Formula & Symmetry & System & Functional & Remark & Result & experiment \\
\hline
TaNbCSe2 & #156 & - & HISS & - & density of states within about 0.2 eV of the Fermi energy 0.189 states/eV per atom & - \\
LaPdSb & F-43m & - & vdW-DF-cx+U & without LO-TO splitting & ω_max(Γ) 150 cm-1 & - \\
AgBC4P3N & R3m & - & r²SCAN & doubtful & hole eff. mass (directional harmonic avg.) 1.620 m_0 & - \\
Ni5Si & #12 & - & HSE06 & - & calculated energy gap 0.00 eV & - \\
GaAlN2 & P2/m & - & r²SCAN & - & enthalpy of formation -0.79 eV atom⁻¹ & - \\
BaCaCd2Ag2 & P-3m1 & - & WC & - & density of states within about 0.2 eV of the Fermi energy 0.621 states/eV per atom & - \\
Pb4S7O & P1 & - & r²SCAN & - & mean bond length at the S site for 3-fold coordination 2.641 Å & - \\
YHBrI & #186 & - & r2SCAN+D3(BJ) & - & min. optical phonon freq. at Γ (imag. as negative) 16.56 cm-1 & - \\
Si4C3Ge & #215 & ε_biax = -3% in the (001) plane & HSE06 & - & calculated energy gap 0.00 eV & - \\
InTlBi2 & #122 & - & GGA-PBEsol & without LO-TO splitting & ω_max(Γ) 138 cm-1 & - \\
BiSeCl & #160 & - & DD-PBE0 & - & calculated energy gap 1.95 eV & - \\
CsKNaH2F & #107 & - & SevenNet-0 (machine-learned potential) & - & average volume per atom 24.0 Å3/atom & - \\
Sc4Se3STe2 & #5 & - & r²SCAN & - & conduction-band effective mass 0.62 m_0 & - \\
B4N2PAs & #25 & - & PET-MAD-S 1.6 (machine-learned potential) & without LO-TO splitting & ω_max(Γ) 972 cm-1 & - \\
ordered HgS0.2Se0.8 & #139 & - & LDA & - & density of states within about 0.2 eV of the Fermi energy 0.481 states/eV per atom & - \\
RbGaH4 & F-43m & -0.5% biaxial strain in the (111) plane & GGA-PBEsol & - & εs 5.7 & - \\
Ra2YBiO6 & #12 & - & LDA & doubtful & conduction-band effective mass 0.47 m_0 & - \\
Lu2Se3 & #167 & - & GGA-PBEsol & - & εs 17.9 & - \\
spinel ZnGa2O4 & - & at a pressure of 1.5 GPa & GGA-PBEsol & - & average volume per atom 10.3 Å3/atom & - \\
Ca2MgS3 & Cc & - & MACE-MPA-0 (machine-learned potential) & - & min. optical phonon freq. at Γ (imag. as negative) 58.37 cm-1 & - \\
NiAs-type CrTe & - & - & r²SCAN & - & density of states within about 0.2 eV of the Fermi energy 0.366 states/eV per atom; average Fermi velocity 4.162 10⁵ m/s; spin polarisation near the Fermi level 99.84 %; largest on-site spin moment 3.995 μB & ordered moment 2.45 μB (NiAs type, for Cr) \\
PoAlGaTe4 & #82 & - & HSE06 & - & calculated energy gap 2.02 eV & - \\
Cs2CuAuBr6 & I4/mmm & - & PBE0 & - & calculated energy gap 2.00 eV & - \\
Sb4Se4BrCl3 & #156 & - & HSE06+D3(BJ) & - & calculated energy gap 1.44 eV & - \\